DFT results

HfNbN2 [Pbcm], (010) surface, 10.5 Å film
functional: HISS+SOC
calculated band-gap energy: 0.00 eV